Simulation summary

Q: What does r2SCAN+rVV10 give for lithium at the copper position (Li_Cu) in a sheet of CuGeO₃ (on 1 of 6 sublattice sites)?
A: The electron affinity is 6.88 eV.

Task: estimate the TASK result for a sheet of BaBi2O4 (space group C2/m) (2 layers).
Answer: electron affinity 0.62 eV

Q: What does N12-SX give for the (010) surface of CdHg2S2Se (space group Cmc21) (7.3 Å film)?
A: The electron affinity is 4.14 eV.

Task: estimate the r2SCAN+D3(BJ)-ATM result for the (110) surface of Ag2SiAs2 (space group I-42d) (9.6 Å film).
Answer: electron affinity 4.02 eV

Task: estimate the HSE06+D3 result for a 2D sheet of ordered W₀.₅Mo₀.₅SSe (space group P2/m) (3 layers thick) (remark: doubtful).
Answer: electron affinity 4.28 eV

Q: What does mBEEF give for MgY₂F₈(0 0 1) (space group C2/m) (12.9 Å thick layer)?
A: The electron affinity is 1.41 eV.

Task: estimate the HISS result for the (111) surface of Mg8SiSn3 (space group Pm-3m) (3.8 Å film).
Answer: electron affinity 2.92 eV

Task: estimate the vdW-DF3-opt1 result for K₂HgGeSe₄(1 0 0) (space group I4̄2m) (7.9 Å thick layer).
Answer: electron affinity 3.72 eV

Task: estimate the TPSS result for AgAlSe₂(101̄0) (space group R3̄m) (6.4 Å thick layer).
Answer: electron affinity 4.53 eV

Q: What does r²SCAN give for the (100) surface of YMoO3 (space group Pnma) (8.8 Å film) (remark: not the ground state)?
A: The electron affinity is 3.00 eV.

Q: What does r²SCAN give for Ruddlesden-Popper Rb₃Cd₂Cl₇(1 0 0) (7.8 Å thick layer)?
A: The electron affinity is 3.10 eV.

Task: estimate the r²SCAN result for a sheet of MgCdI4 (space group P2/m) (2 layers).
Answer: electron affinity 4.00 eV